Simulation summary

MgGe2O5 (No. 2) by PBEsol → formation energy -2.05 eV/atom